chalcopyrite zinc tin arsenide was studied in optB88-vdW, where its c33 equals 82.1 GPa, its c44 equals 39.7 GPa and its c66 equals 39.9 GPa.